{"compound": "Mg2Hg2In", "space_group": "I4mm", "method": "r2SCAN", "share of sunlight that a flat surface absorbs [%]": 14, "plasmonic quality −ε1/ε2 at 250 nm": 3.98, "reflectance at 250 nm [%]": 83, "transmittance of daylight through a film 10 nm thick [%]": 17}
{"compound": "Li2Ni3Si4", "space_group": "P-3m1", "method": "r2SCAN", "share of sunlight that a flat surface absorbs [%]": 35, "plasmonic quality −ε1/ε2 at 633 nm": 1.00, "reflectance at 633 nm [%]": 68, "transmittance of daylight through a film 10 nm thick [%]": 40, "contrast of the reflectance between polarisations at 633 nm [points]": 3, "ratio of the second-greatest to the greatest of the three principal plasma energies": 1}
{"compound": "YZnSi", "space_group": "P-6m2", "method": "r2SCAN+rVV10", "share of sunlight that a flat surface absorbs [%]": 53, "plasmonic quality −ε1/ε2 at 633 nm": 0.00, "reflectance at 633 nm [%]": 50, "transmittance of daylight through a film 10 nm thick [%]": 30, "contrast of the reflectance between polarisations at 633 nm [points]": 22}
{"compound": "Mg5CuHg3", "space_group": "P63/mcm", "method": "r2SCAN", "share of sunlight that a flat surface absorbs [%]": 17, "plasmonic quality −ε1/ε2 at 300 nm": 2.20, "reflectance at 300 nm [%]": 76, "transmittance of daylight through a film 10 nm thick [%]": 20, "contrast of the reflectance between polarisations at 300 nm [points]": 3, "ratio of the second-greatest to the greatest of the three principal plasma energies": 1}
{"compound": "Ca2Pd2Ge", "space_group": "Fdd2", "method": "r2SCAN", "share of sunlight that a flat surface absorbs [%]": 43, "plasmonic quality −ε1/ε2 at 633 nm": 0.36, "reflectance at 633 nm [%]": 59, "transmittance of daylight through a film 10 nm thick [%]": 36}
{"compound": "1T-titanium(IV) selenide", "space_group": "P-3m1", "method": "r2SCAN", "share of sunlight that a flat surface absorbs [%]": 57, "plasmonic quality −ε1/ε2 at 633 nm": 0.20, "reflectance at 633 nm [%]": 50, "transmittance of daylight through a film 10 nm thick [%]": 54}
{"compound": "Ti2NbAu", "space_group": "P42/mmc", "method": "r2SCAN+rVV10", "share of sunlight that a flat surface absorbs [%]": 33, "plasmonic quality −ε1/ε2 at 633 nm": 0.53, "reflectance at 633 nm [%]": 68, "transmittance of daylight through a film 10 nm thick [%]": 20, "contrast of the reflectance between polarisations at 633 nm [points]": 2, "mean ε2 of the transitions between bands from 800 to 2500 nm": 64.7}
{"compound": "ZrNiAl", "space_group": "P-62m", "method": "r2SCAN", "share of sunlight that a flat surface absorbs [%]": 42, "plasmonic quality −ε1/ε2 at 532 nm": 0.07, "reflectance at 532 nm [%]": 59, "transmittance of daylight through a film 10 nm thick [%]": 17}
{"compound": "ordered Ta0.5Nb0.5S3", "space_group": "Pm", "method": "r2SCAN", "share of sunlight that a flat surface absorbs [%]": 56, "plasmonic quality −ε1/ε2 at 633 nm": 0.00, "reflectance at 633 nm [%]": 44, "transmittance of daylight through a film 10 nm thick [%]": 58}
{"compound": "monoclinic Nb6C5", "method": "r2SCAN", "share of sunlight that a flat surface absorbs [%]": 40, "plasmonic quality −ε1/ε2 at 633 nm": 0.10, "reflectance at 633 nm [%]": 60, "transmittance of daylight through a film 10 nm thick [%]": 20, "contrast of the reflectance between polarisations at 633 nm [points]": 3, "ratio of the second-greatest to the greatest of the three principal plasma energies": 0.92}
{"compound": "LiAu2In", "space_group": "Fm-3m", "method": "r2SCAN", "share of sunlight that a flat surface absorbs [%]": 19, "plasmonic quality −ε1/ε2 at 633 nm": 1.09, "reflectance at 633 nm [%]": 74, "transmittance of daylight through a film 10 nm thick [%]": 22, "contrast of the reflectance between polarisations at 633 nm [points]": 0, "ratio of the second-greatest to the greatest of the three principal plasma energies": 1}
{"compound": "Ni3GaAl4Si", "space_group": "P3m1", "method": "r2SCAN", "share of sunlight that a flat surface absorbs [%]": 28, "plasmonic quality −ε1/ε2 at 633 nm": 1.45, "reflectance at 633 nm [%]": 68, "transmittance of daylight through a film 10 nm thick [%]": 53}
{"compound": "Na2LiAu", "space_group": "Cmme", "method": "r2SCAN", "share of sunlight that a flat surface absorbs [%]": 18, "plasmonic quality −ε1/ε2 at 555 nm": 3.38, "reflectance at 555 nm [%]": 84, "transmittance of daylight through a film 10 nm thick [%]": 66, "contrast of the reflectance between polarisations at 555 nm [points]": 17}
{"compound": "β-strontium disilicide", "space_group": "I41/amd", "method": "r2SCAN", "share of sunlight that a flat surface absorbs [%]": 44, "plasmonic quality −ε1/ε2 at 800 nm": 0.46, "reflectance at 800 nm [%]": 67, "transmittance of daylight through a film 10 nm thick [%]": 42, "contrast of the reflectance between polarisations at 800 nm [points]": 14}
{"compound": "CaRh2B2", "space_group": "Fddd", "method": "r2SCAN", "share of sunlight that a flat surface absorbs [%]": 50, "plasmonic quality −ε1/ε2 at 633 nm": 0.00, "reflectance at 633 nm [%]": 47, "transmittance of daylight through a film 10 nm thick [%]": 23, "contrast of the reflectance between polarisations at 633 nm [points]": 10, "ratio of the second-greatest to the greatest of the three principal plasma energies": 0.96}
{"compound": "MgZrRu2", "space_group": "Fm-3m", "method": "r2SCAN+rVV10", "share of sunlight that a flat surface absorbs [%]": 36, "plasmonic quality −ε1/ε2 at 633 nm": 0.38, "reflectance at 633 nm [%]": 44, "transmittance of daylight through a film 10 nm thick [%]": 44, "contrast of the reflectance between polarisations at 633 nm [points]": 0, "mean ε2 of the transitions between bands from 800 to 2500 nm": 60.0}